{"compound": "amorphous In-Ga-Zn oxide (In:Ga:Zn = 1:1:2)", "system": "Ga atom (bonded to 5 O; 3.56 Å from the defect) at interstitial H (charge -1; as H on metal; nearest metals Ga at 1.6 Å, Zn at 2.1 Å, Zn at 3.0 Å, In at 3.2 Å and Zn at 3.3 Å)", "method": "r²SCAN", "remark": "such values missed their lab check; a learned potential made the glass; usually not the lowest form at this charge; includes a lasting rearrangement of the glass", "quadrupole coupling C_Q of ⁷¹Ga [MHz]": 17.3, "field-gradient asymmetry η": 0.21}
{"compound": "transition state of the gas-phase protolysis Ru(C2H5)Cp(CO)2 + HI → RuCpI(CO)2 + C2H6", "system": "singlet path", "method": "ωB97X-D3(BJ)", "H-C distance (forming bond) [Å]": 1.50, "H-C Mayer bond order (forming bond)": 0.24}
{"compound": "gaseous Rh(EtCp)(chd)", "system": "chd: 1,3-cyclohexadiene", "method": "PBE0-D3(BJ)", "shortest Rh-C distance (centre to ligand) [Å]": 2.088, "longest Rh-C distance (centre to ligand) [Å]": 2.269, "intrinsic atomic orbital charge on the central Rh [e]": 0.69, "Bader charge on the central Rh [e]": 0.47}
{"compound": "NH2/NH-terminated amorphous Si3N4 (4.3 NH2/nm², 4.3 NH/nm²)", "system": "reaction N-H* + WF6 → N-WF5* + HF, 1.16 nm² cell", "method": "r²SCAN+rVV10", "remark": "this method missed its lab check on barriers; its edge-sharing tetrahedra may be unusually reactive; one patch of a glass that a learned potential made; the adsorbed molecule has a nearly broken bond; the saddle may be that of another motion; the slab has a lower form", "activation barrier (from the adsorbed state) [eV]": 0.93}
{"compound": "an O vacancy in amorphous In-Ga-Zn oxide (In:Ga:Zn = 10:1:1)", "system": "Fermi level at the conduction band minimum, against ½O2", "method": "HSE06", "remark": "a learned potential made the glass; not checked against measurements", "standard deviation over sites of the formation energy (charge +2) [eV]": 0.65}
{"compound": "reaction Si2H6* + Cl* → SiH3SiH2* + HCl* on Si-terminated NbSi2(10-12)", "method": "harmonic transition-state theory on r²SCAN+rVV10//rev-vdW-DF2", "remark": "the same calculation in rev-vdW-DF2 missed its lab check on barriers", "log10 of the forward rate constant in s⁻¹ (200 °C, per site at unit coverages)": -0.6, "log10 of the forward rate constant in s⁻¹ (300 °C, per site at unit coverages)": 1.9, "log10 of the forward rate constant in s⁻¹ (400 °C, per site at unit coverages)": 3.7, "log10 of the backward rate constant in s⁻¹ (300 °C, per site at unit coverages)": 6.8}
{"compound": "bare, unpassivated NiSi(010) (space group No. 62, Pnma setting, b shortest)", "system": "O atom (bonded to 2 Si of the surface) of reacted NO (split into N (on Ni and Si) and O (on Si)), coverage 0.89 per nm²", "method": "PBEsol ΔSCF on r²SCAN+rVV10 geometries", "remark": "its lab check passed, but had no case like this; the thin slab distorts; the surface is metastable, as it has a lower form; other products may be lower", "core-level O 1s binding energy (from the Fermi level, calibrated to one measured line) [eV]": 530.56}
{"compound": "intermediate in the aqueous cleavage of the Si-Si bond of SiH2(OH)-Si(SiH3)(GeH3)2 (a cluster model of SiGe) by water", "system": "3 further explicit waters, in pure water, direct path with no adduct; at this point: with the bond broken and a new group on the center", "method": "B3LYP-D4/C-PCM", "Si-Si distance (bond to the leaving group) [Å]": 4.816}
{"compound": "SiH2Cl2 on the clean rutile TiO2(110) surface", "system": "coverage 0.87 per nm², reacted: split into SiHCl2 (on O and Ti) and H (on O), 1 Si-H bond opened", "method": "rev-vdW-DF2//r²SCAN+rVV10", "remark": "not checked against measurements; electrons probably enter the slab's conduction band, so it's sensitive to the cell and method; depends on the slab's thickness; other products may be lower", "reactive adsorption energy from the gas (negative if exothermic) [eV]": -1.61}
{"compound": "SrTiO3 in the perovskite structure with 1 La and 1 Al substituting for Sr and Ti, respectively, per 4 f.u.", "system": "lowest arrangement found, (111) film at -2% biaxial strain, space group P1, pseudocubic axes a ≤ b ≤ c", "method": "r²SCAN+rVV10", "remark": "not checked against measurements; for one orientation of the dopants; the cell is polar, so this may be a frozen ferroelectric's response; omits the quantum motion that keeps real SrTiO3 non-polar; includes local shifts around the defects", "ionic polarization from formal charges [μC/cm²]": 1.0}
{"compound": "polar o-HfO2 with 6.25% of the cations replaced by Sc and 1.56% of the O sites left vacant as compensation", "system": "stress-free, one quasi-random Hf30Sc2O63 cell, uniform polarization reversal through the tetragonal structure", "method": "HSE06 on r²SCAN+rVV10 geometries", "remark": "not checked against measurements", "switching barrier [meV per formula unit]": 62.7}
{"compound": "Si_3≡Si• centre near the interface of SiO2 on Si0.75Ge0.25(001) strained to Si", "system": "0.8 Å into the Si0.75Ge0.25 from interface 2, total charge 0, reaction: Si• + HF → Si-F + H", "method": "RPBE", "remark": "one path at one site in one model; the released atom ends up bonded, not free; not checked against measurements", "forward barrier [eV]": 0.91}